compound  symmetry  case  method  remark  result
Sr2Ni2Sn2N  C2/m  (010) surface, 6.2 Å film  hybrid DFT (HSE06)  -  work function 3.49 eV
rhombohedral SnAsTe3  No. 160  -  rVV10  -  calculated Eg 0.00 eV
Ti3Nb3C2As2  Cm  -  mBEEF  doubtful: it includes the strain energy of another functional's geometry  E_form -0.83 eV/atom
tetragonal CaSr2BaSb2O  No. 107  -  DFT (PBEsol)  -  vt (polycrystal) 2.220 km s⁻¹; Debye temperature ΘD from the average sound velocity 235.5 K
orthorhombic CuZrLa(001)  No. 63  film thickness 9.9 Å  DFT (r2SCAN)  -  average nearest-neighbor distance ⟨dNN⟩ 2.808 Å; film thickness (nucleus to nucleus) 7.716 Å; minimum interatomic distance 2.727 Å
orthorhombic GaPtSc  No. 62  zirconium-on-scandium substitution, 1 out of 8  WC  -  mean density of states in a window of roughly ±0.4 eV centred on EF 0.560 states/eV per atom
hexagonal AuMgBa  No. 187  neutral gold-on-magnesium antisite, 24-atom supercell, elemental reference states  hybrid DFT (HSE06)  doubtful: it includes the strain energy of another functional's geometry  formation energy E_f -0.83 eV
orthorhombic ReW3Se8  No. 25  -  rev-vdW-DF2  doubtful: the average over energy may be far from the value at the Fermi level itself, and can even change the other way  mean density of states in a window of roughly ±0.4 eV centred on EF 0.214 states/eV per atom
trigonal CrTa2Se4Te2  No. 156  bismuth-on-tantalum substitution (site 1 of 2), 1 out of 8  r2SCAN+rVV10  -  largest atomic spin magnetic moment 2.943 μB
monoclinic CaSrI4  No. 10  nanosheet, layer count 2  HISS+SOC  -  calculated min. direct gap 5.054 eV
monoclinic ScBr2I  No. 12  zirconium-on-scandium substitution, 1 out of 8  r2SCAN+D3(BJ)  -  substitution energy E_sub 1.77 eV
orthorhombic calcium thiosilicate(001)  No. 70  film thickness 11.2 Å  DFT (PBEsol)  -  conduction band minimum below the vacuum level 3.44 eV